Simulation summary

monoclinic ZrO₂ in No. 14, magnesium-for-zirconium substitution paired with an oxygen vacancy, charge +1, spin 1/2, on the O site with 3 Zr at a mean 2.09 Å, about C1 symmetry, nucleus: Zr with 7 O at 2.09 to 2.34 Å, 3.9 Å from the atom with the most spin by DD-PBE0 on HSE06 geometries (remark: this charge is never the stable one; the isotropic part lacks core polarization) -> Zr-91 spin-dipolar hyperfine constant A_dip (A∥ = A_iso + 2A_dip) 0.09 MHz